First-principles data

Calculations on a free-standing 0.9 nm thick (111) film of cubic Pt (platinum) (Fm-3m) (4 atomic layers, 300 K, current along [10-1]) with r2SCAN on rescaled PBEsol geometries (remark: not checked against measurements) yield a ballistic Landauer conductance per width of 21.8 G₀/nm, a ballistic conductance per unit cross-sectional area of 1.86 ×10¹⁵ S/m², a conductance per unit cross section relative to bulk in the ballistic limit of 0.913 and a conductivity relative to bulk at the same constant relaxation time of 0.776.
With harmonic transition-state theory on rev-vdW-DF2, we obtain for CH₂C(CH)CH₂* → CH₂CCH₂* + CH* on Al/Rh-terminated RhAl(110) (remark: this method missed its lab check on barriers; the saddle has no imaginary mode on a rigid slab) a log10 of the rate constant of the forward reaction in s⁻¹ at 200 °C of 5.7, a log10 of the rate constant of the forward reaction in s⁻¹ at 300 °C of 7.1, a log10 of the rate constant of the forward reaction in s⁻¹ at 400 °C of 8.1 and a lg(k_rev/s⁻¹) at 300 °C, site-normalised, unit coverages of 9.6.
Calculations on Al on Ga's site in beta-Ga2O3 (C2/m) (tetrahedral Ga site, neutral, 1e20 defects/cm³) with HSE06 (partly with r2SCAN force constants) + T-matrix and Boltzmann transport (remark: the same calculation in r2SCAN missed its lab check) yield a mode-averaged phonon scattering rate at 1.5 THz due solely to defect-induced mass disorder of 0.14 ns⁻¹, a mode-averaged phonon scattering rate at 2 THz due solely to defect-induced mass disorder of 0.52 ns⁻¹, a mode-averaged phonon scattering rate at 3 THz due solely to defect-induced mass disorder of 2.2 ns⁻¹, a mode-averaged phonon scattering rate at 4 THz due solely to defect-induced mass disorder of 10 ns⁻¹ and a mode-averaged phonon scattering rate at 6 THz due solely to defect-induced mass disorder of 38 ns⁻¹.
Calculations on CsCl-type ScAu (r2SCAN structure) with r2SCAN + spin-orbit coupling + Boltzmann transport with a constant mean free path (remark: the same calculation in r2SCAN missed its lab check; the lattice has imaginary phonons at 295 K in one or more functionals) yield a 295 K Hall concentration (unsigned, from the mean Hall coefficient) of 12.1 ×10²² cm⁻³ and a carrier Hall mobility normalised to a mean free path of 1 nm at 295 K of 0.505 cm² V⁻¹ s⁻¹.